Simulation summary

PET-OMat-S (machine-learned potential) gives V₅Ge (space group Cmmm) (lattice parameters set to V₅Sn values) a minimum optical phonon frequency ω_min at the Γ point (imaginary modes negative) of 98.30 1/cm.
r2SCAN gives strontium hexafluorosilicate (space group R-3) a minimum optical phonon frequency ω_min at the Γ point (imaginary modes negative) of -30.76 1/cm, an average electronic part of the relative permittivity of 1.740, a mean long-wavelength refractive index of 1.319 and a birefringence Δn (ne − no) of 0.000.